A neutral cadmium vacancy defect (Vac_Cd) (site 2 of 2) in Cd2 Mg1 O6 Zn3 in No. 6 (24-atom cell) was studied in r²SCAN, where its average outward movement of the atoms coordinating the defect site equals 0.094 angstrom and its greatest distance moved by any host atom equals 0.118 angstrom. A neutral tantalum vacancy defect (Vac_Ta) in Nb1 Ta1 Ti1 in No. 156 (27-atom cell) was studied in r²SCAN, where its average outward movement of the atoms coordinating the defect site equals -0.053 angstrom and its greatest distance moved by any host atom equals 0.299 angstrom. Within r²SCAN, a neutral fluorine vacancy defect (Vac_F) (site 3 of 3) in Ag1 F6 Sn1 in No. 2 (32-atom cell) is found to have an average outward movement of the atoms coordinating the defect site of 0.309 angstrom and a greatest distance moved by any host atom of 0.772 angstrom. Within r²SCAN, a neutral vanadium vacancy defect (Va_V) (6-fold site) in Ta1 V2 in No. 194 (36-atom cell) is found to have an average outward movement of the atoms coordinating the defect site of -0.181 angstrom and a greatest distance moved by any host atom of 0.188 angstrom. A neutral selenium vacancy defect (Vac_Se) (next to 3 Co) in Co1 O2 Se2 Sr2 Zn1 in No. 8 (32-atom cell) was studied in r²SCAN (remark: doubtful: the cell, or its vacuum, may be too small for this result), where its average outward movement of the atoms coordinating the defect site equals 0.813 angstrom and its greatest distance moved by any host atom equals 0.862 angstrom. Within r²SCAN, a neutral calcium antisite on the magnesium site (Ca_Mg) (next to 2 Ca and 10 Mg) in Ca1 Mg14 Zr1 in No. 187 (32-atom cell) is found to have an average outward movement of the atoms coordinating the defect site of 0.047 angstrom and a greatest distance moved by any host atom of 0.125 angstrom. A neutral yttrium vacancy defect (Vac_Y) (site 3 of 3) in Se5 Si1 Y5 in No. 2 (33-atom cell) was studied in r²SCAN, where its average outward movement of the atoms coordinating the defect site equals 0.051 angstrom and its greatest distance moved by any host atom equals 0.134 angstrom. A neutral silver antisite on the titanium site (Ag_Ti) (next to 6 Ag and 8 Ti) in Ag4 Ti3 in No. 139 (35-atom cell) was studied in r²SCAN (remark: doubtful), where its average outward movement of the atoms coordinating the defect site equals 0.017 angstrom and its greatest distance moved by any host atom equals 0.061 angstrom. Within HSE06, a neutral sulfur vacancy defect (Vac_S) (next to 1 Cd and 3 Zn) in Cd2 S2 Te3 Zn3 in No. 160 (30-atom cell) is found to have an average outward movement of the atoms coordinating the defect site of 0.199 angstrom and a greatest distance moved by any host atom of 0.923 angstrom. Within r²SCAN, a neutral scandium antisite on the palladium site (Sc_Pd) (10-fold site) in Pd5 Sb1 Sc1 in No. 123 (28-atom cell) is found to have an average outward movement of the atoms coordinating the defect site of 0.031 angstrom and a greatest distance moved by any host atom of 0.150 angstrom. A neutral potassium vacancy defect (Vac_K) (10-fold site) in Br1 K3 O1 in No. 127 (30-atom cell) was studied in r²SCAN, where its average outward movement of the atoms coordinating the defect site equals 0.211 angstrom and its greatest distance moved by any host atom equals 0.431 angstrom. A neutral lithium vacancy defect (Vac_Li) in H1 Li1 Se1 in No. 9 (72-atom cell) was studied in PBEsol, where its average outward movement of the atoms coordinating the defect site equals -0.180 angstrom and its greatest distance moved by any host atom equals 1.236 angstrom.